Simulation summary

Crystal & System & Theory & Result \\
\hline
gas-phase reaction Cu(nacnac)(C2Me2) → Cu(nacnac) + butyne & C2Me2: 2-butyne, butyne: 2-butyne, nacnac: N,N'-dimethyl-2,4-pentanediiminato & PBE0-D3(BJ) & reactant Cu-C distance to the leaving group 1.930 Å; total WMBO to the leaving ligand 0.77; QTAIM charge of the leaving ligand in the reactant -0.15 e; non-ZPE-corrected dissociation energy to fragments in their unrelaxed geometries 238 kJ/mol \\
gas-phase reaction CuCl(CNMe) → CuCl + CNMe & CNMe: methyl isocyanide & PBE0-D3(BJ) & reactant Cu-C distance to the leaving group 1.803 Å; total WMBO to the leaving ligand 0.59; k_rel (relaxed force constant) of the bond undergoing dissociation 244 N/m; QTAIM charge of the leaving ligand in the reactant 0.07 e; non-ZPE-corrected dissociation energy to fragments in their unrelaxed geometries 228 kJ/mol \\